DFT results

At the HSE06 level, Cr on Si's site in 4H-SiC (space group P63mc) (4H polytype, charge -2, spin 2, on the quasi-cubic site of Si, about C3v symmetry, nucleus: Si with 4 C at 1.83 to 1.91 Å, 3.07 Å from the atom with the most spin, mean of 3 alike) shows a local spin population from Voronoi analysis of 0.008 electrons, a s-projected spin magnetization within the atom's PAW sphere of 0.002 electrons and a p-projected spin magnetization within the atom's PAW sphere of 0.003 electrons. At the r²SCAN + a Boltzmann size-effect model level, CrB-type VB ((110) single crystal, transport along [001], fully diffuse surface scattering (p = 0)) (remark: not checked against measurements; its bulk resistivity comes from a calculation that missed its lab check) shows a line resistivity at 295 K (5 nm CD, aspect ratio 1) of 31.3 μΩ cm, a line resistivity at 295 K (10 nm CD, aspect ratio 1) of 20.2 μΩ cm and a line resistivity at 295 K (20 nm CD, aspect ratio 1) of 14.4 μΩ cm. According to HISS, substitutional N on the O site in amorphous In-Ga-O (In:Ga = 1:1) (O position with first-shell Ga at 1.84, 1.84 Å and In at 2.18 Å in the undefected host, E_F at the CB minimum, (1/2)N2 and (1/2)O2 as energy references) (remark: a learned potential made the glass; not checked against measurements, and a related check on crystals missed; a single hole may be bound too weakly; one site in one model) has an E_f (q = 0) of 4.62 eV. According to r2SCAN, an O atom (bonded to 3 In and 1 Zn; 2.99 Å from the defect) at an O vacancy holding one H (charge -1; as H on metal; the missing O was bonded to 2 In, 1 Ga and 1 Zn; nearest metals Ga at 1.8 Å, Zn at 1.9 Å, In at 2.3 Å, In at 3.5 Å and In at 3.6 Å) in a-InGaZnO4 (cooling rate 270 K/ps) (remark: not checked against measurements; a learned potential made the glass; metals trap two of the electrons, and in HSE06 such forms are almost never as stable as charge +1; includes a lasting rearrangement of the glass; without the cell's charged background, about 0.2 eV higher per unit of positive charge; with the core hole its sign may differ) has an O 1s binding energy shift in the initial-state approximation, relative to the O mean in the pristine film of -0.27 eV and a defect-induced initial-state shift in the O 1s binding energy of the same atom of 0.12 eV. At the LAK + Boltzmann transport with a constant mean free path level, Re2LaSi2 (space group Imma, #74) (crystal structure from r²SCAN, cell edges a, b, c in order of increasing length) (remark: the same calculation in r2SCAN missed its lab check; a component's sign depends on the scattering that is assumed; so anisotropic that a polycrystal's value can lie far from the mean) shows an ordinary Hall coefficient for B ∥ a and ω_cτ ≪ 1 at 295 K (R_H < 0 for electrons) of -6.07 ×10⁻¹⁰ m³/C, an ordinary Hall coefficient R_0 at 295 K in a weak field parallel to b (negative for electron-like carriers) of 3.61 ×10⁻¹⁰ m³/C, a low-field ordinary Hall coeff. (295 K, B ∥ c, n-type negative) of -0.772 ×10⁻¹⁰ m³/C and a 295 K ordinary Hall coeff. (low field, avg. over directions, − for electrons, + for holes) of -1.08 ×10⁻¹⁰ m³/C. At the r²SCAN+rVV10 level, α-PbO2-type TiO2 with 1 Mg for Ti and 1 W for Ti in 8 formula units (lowest arrangement found, stress-free, space group C2) (remark: not checked against measurements; the α-PbO2-type cell's phonons weren't tested) shows a smallest lattice constant of 4.551 Å, a second-largest lattice parameter of 4.919 Å, a length of the longest cell axis of 5.544 Å, a cell volume per formula unit of 31.02 Å^3 and a maximum atomic displacement from ideal positions of 0.14 Å. According to PBE0-D3(BJ)//ωB97X-D3(BJ), the gas-phase dissociative ionization e⁻ + TiCl(OH) → TiCl⁺ + OH + 2 e⁻ (remark: not checked against measurements) has a thermodynamic threshold energy at 0 K of 12.17 eV. At the r2SCAN level, hafnium-site scandium (Sc_{Hf}) in monoclinic HfO2 (net charge -1 e) (remark: such values missed their lab check, which had only other elements; the frozen core may make Hf's shifts 10 to 20% too large) shows a Hf 4f XPS binding energy shift from the pristine host (initial-state approximation, one atom 3.3 Å away from the defect center) of -0.28 eV, an average initial-state Hf 4f core-level shift (CLS, binding-energy scale) from pristine bulk for 4 atoms in the shell 3.4 Å from the defect center, lower in value of the shell's 2 environments of -0.26 eV, an initial-state chemical shift of the hafnium 4f binding energy, referenced to the perfect lattice, for the atom with the higher value of 2 distinct kinds lying 3.4 Å from the centre of the defect of -0.22 eV and a Hf 4f XPS binding energy shift from the pristine host (initial-state approximation, one atom 3.6 Å away from the defect center) of -0.24 eV. According to DD-PBE0 on HSE06 geometries, a vacancy on the nitrogen sublattice (V_{N}) in β-Si3N4 (charge -2, spin 1/2, on the N site with 3 Si at a mean 1.74 Å, about Cs symmetry, nucleus: Si with 3 N at 1.79 to 1.82 Å and 1 Si at 2.47 Å, 2.47 Å from the atom with the most spin, mean of 2 alike) (remark: the isotropic part lacks core polarization) has a ²⁹Si Fermi contact term of -80.9 MHz and an axial spin-dipolar term b of the ²⁹Si A-tensor (A∥ = a_iso + 2b) of -15.8 MHz. At the r²SCAN+rVV10//rev-vdW-DF2 level, CHCHCHCC* on Mo(111) (remark: the same calculation in rev-vdW-DF2 missed its lab check) shows an E_f (vs. CH4(g), H2(g)) of 4.22 eV. According to HSE06 on r²SCAN geometries, an H atom (neighbours Zn at 1.66 Å (which has 3 O), Zn at 1.67 Å (3 O); nearest O at 2.57 and 2.63 Å) at interstitial H (charge -1; as H on metal; nearest metals Zn at 1.7 Å, Zn at 1.7 Å, Ga at 2.8 Å, Ga at 3.0 Å and Ga at 3.4 Å) in amorphous mixed oxide of indium, gallium and zinc in the atomic proportions 1:3:2 (remark: such values missed their lab check, which had only other elements; a learned potential made the glass; usually not the lowest form at this charge) has a ²H NMR quadrupolar coupling parameter C_Q of 0.077 MHz and an asymmetry parameter η of the electric field gradient tensor of 0.21. At the RPBE//r²SCAN+rVV10 level, the reaction N-AlEt2* + H → N-AlEt* + C2H6 (ligand's removal by a hydrogen atom; following N-H* + AlEt3 → N-AlEt2* + C2H6; the grafted Al is bonded to one N and one NH2 of the surface) on AlN(10-10) with NH2 on every surface Al and H on every surface N, one per atom (0.93 nm² slab cell) (remark: not checked against measurements) shows an adsorption energy prior to reaction, negative for binding of 0.11 eV, a reaction energy from separated reactants to separated products of -2.06 eV, an energy of reaction from isolated reactants to adsorbed products, before any product desorbs of -1.87 eV and an energy of desorption of the gaseous product of -0.19 eV.